According to r2SCAN meta-GGA, CaLaGa3OS6 (P21) (remark: signs depend on the cell's orientation) has a r43 Pockels coefficient of -0.23 pm/V and a r61 Pockels coefficient of -0.16 pm/V.